In4Bi (Cmce) by r2SCAN+rVV10 -> free-carrier plasma energy without interband screening 6.22 eV, minimum principal-axis bare plasma energy ħω_p,min 5.79 eV, lowest bulk plasmon energy 11.31 eV, plasmonic quality factor −ε_1/ε_2 at 633 nm 1.3, percentage of solar radiation absorbed by an opaque slab 20 %, visible transmittance T_vis at a film thickness of 10 nm 16 %
Ca12PtZn6 (No. 204) by DFT (r2SCAN) -> free-carrier plasma energy without interband screening 2.34 eV, lowest bulk plasmon energy 10.05 eV, plasmonic quality factor −ε_1/ε_2 at 633 nm 1.2, percentage of solar radiation absorbed by an opaque slab 31 %, visible transmittance T_vis at a film thickness of 10 nm 47 %, average interband ε₂ between 800 and 2500 nm 36
HfPdAg (No. 63) by DFT (r2SCAN) -> free-carrier plasma energy without interband screening 4.44 eV, minimum principal-axis bare plasma energy ħω_p,min 3.98 eV, lowest bulk plasmon energy 11.33 eV, percentage of solar radiation absorbed by an opaque slab 53 %, visible transmittance T_vis at a film thickness of 10 nm 27 %, spectral width of the hyperbolic regime 0.00 eV
V2RuGe (No. 11) by DFT (r2SCAN) -> free-carrier plasma energy without interband screening 3.32 eV, minimum principal-axis bare plasma energy ħω_p,min 2.08 eV, lowest bulk plasmon energy 20.61 eV, percentage of solar radiation absorbed by an opaque slab 41 %, visible transmittance T_vis at a film thickness of 10 nm 14 %, spectral width of the hyperbolic regime 0.00 eV
ordered TiFeCoIn0.5Ga0.5 (No. 115) by DFT (r2SCAN) -> free-carrier plasma energy without interband screening 2.24 eV, minimum principal-axis bare plasma energy ħω_p,min 1.63 eV, lowest bulk plasmon energy 15.08 eV, percentage of solar radiation absorbed by an opaque slab 45 %, visible transmittance T_vis at a film thickness of 10 nm 22 %, spectral width of the hyperbolic regime 0.00 eV
Ti5Rh6Au (No. 71) by DFT (r2SCAN) -> free-carrier plasma energy without interband screening 2.91 eV, minimum principal-axis bare plasma energy ħω_p,min 2.42 eV, lowest bulk plasmon energy 10.64 eV, percentage of solar radiation absorbed by an opaque slab 44 %, visible transmittance T_vis at a film thickness of 10 nm 18 %, spectral width of the hyperbolic regime 0.00 eV
Sc7Ir2S2 (Imm2) by DFT (r2SCAN) -> free-carrier plasma energy without interband screening 1.37 eV, minimum principal-axis bare plasma energy ħω_p,min 0.79 eV, lowest bulk plasmon energy 10.65 eV, percentage of solar radiation absorbed by an opaque slab 51 %, visible transmittance T_vis at a film thickness of 10 nm 40 %, spectral width of the hyperbolic regime 0.00 eV
BaAg8In4 (No. 139) by DFT (r2SCAN) -> free-carrier plasma energy without interband screening 5.52 eV, minimum principal-axis bare plasma energy ħω_p,min 4.77 eV, lowest bulk plasmon energy 8.22 eV, plasmonic quality factor −ε_1/ε_2 at 633 nm 1.2, percentage of solar radiation absorbed by an opaque slab 27 %, visible transmittance T_vis at a film thickness of 10 nm 30 %
HfIr7 (No. 225) by DFT (r2SCAN) -> free-carrier plasma energy without interband screening 7.47 eV, lowest bulk plasmon energy 13.84 eV, plasmonic quality factor −ε_1/ε_2 at 633 nm 0.43, percentage of solar radiation absorbed by an opaque slab 27 %, visible transmittance T_vis at a film thickness of 10 nm 14 %, average interband ε₂ between 800 and 2500 nm 57
Zr6IrPd5 (Immm) by DFT (r2SCAN) -> free-carrier plasma energy without interband screening 4.08 eV, minimum principal-axis bare plasma energy ħω_p,min 3.29 eV, lowest bulk plasmon energy 11.69 eV, plasmonic quality factor −ε_1/ε_2 at 633 nm 0.76, percentage of solar radiation absorbed by an opaque slab 36 %, visible transmittance T_vis at a film thickness of 10 nm 40 %
Ba2GaSn6 (No. 225) by DFT (r2SCAN) -> free-carrier plasma energy without interband screening 3.27 eV, lowest bulk plasmon energy 11.78 eV, plasmonic quality factor −ε_1/ε_2 at 633 nm 0.08, percentage of solar radiation absorbed by an opaque slab 35 %, visible transmittance T_vis at a film thickness of 10 nm 16 %, average interband ε₂ between 800 and 2500 nm 51
Mg4ZrAu5 (No. 123) by DFT (r2SCAN) -> free-carrier plasma energy without interband screening 6.58 eV, minimum principal-axis bare plasma energy ħω_p,min 5.42 eV, plasmonic quality factor −ε_1/ε_2 at 633 nm 1.2, percentage of solar radiation absorbed by an opaque slab 22 %, visible transmittance T_vis at a film thickness of 10 nm 26 %, spectral width of the hyperbolic regime 0.00 eV
Sr2Pd3Ga4Al (No. 115) by DFT (r2SCAN) -> free-carrier plasma energy without interband screening 4.77 eV, minimum principal-axis bare plasma energy ħω_p,min 3.09 eV, lowest bulk plasmon energy 12.59 eV, plasmonic quality factor −ε_1/ε_2 at 633 nm 1.1, percentage of solar radiation absorbed by an opaque slab 30 %, visible transmittance T_vis at a film thickness of 10 nm 38 %
LaZn2Ga2 (P4/nmm) by DFT (r2SCAN) -> free-carrier plasma energy without interband screening 5.07 eV, minimum principal-axis bare plasma energy ħω_p,min 4.33 eV, lowest bulk plasmon energy 13.35 eV, percentage of solar radiation absorbed by an opaque slab 40 %, visible transmittance T_vis at a film thickness of 10 nm 19 %, spectral width of the hyperbolic regime 0.00 eV
LaNiZn11 (No. 12) by DFT (r2SCAN) -> free-carrier plasma energy without interband screening 4.68 eV, minimum principal-axis bare plasma energy ħω_p,min 4.07 eV, lowest bulk plasmon energy 12.49 eV, plasmonic quality factor −ε_1/ε_2 at 633 nm 0.18, percentage of solar radiation absorbed by an opaque slab 32 %, visible transmittance T_vis at a film thickness of 10 nm 15 %
YAg2Zn9 (No. 166) by DFT (r2SCAN) -> free-carrier plasma energy without interband screening 3.78 eV, minimum principal-axis bare plasma energy ħω_p,min 3.53 eV, lowest bulk plasmon energy 11.69 eV, percentage of solar radiation absorbed by an opaque slab 36 %, visible transmittance T_vis at a film thickness of 10 nm 14 %, spectral width of the hyperbolic regime 0.00 eV